[HSE06 hybrid DFT] monoclinic zirconium dioxide (P21/c), F atom occupying an O lattice site (FO), charge 0, spin 1/2, on the O site with 3 Zr at a mean 2.09 Å, about C1 symmetry, nucleus: Zr with 7 O at 2.08 to 2.27 Å, 3.25 Å from the atom with the most spin (remark: not checked against measurements): quadrupole interaction constant eQV_zz/h for zirconium-91 = -15.3 MHz, EFG asymmetry (V_xx − V_yy)/V_zz = 0.36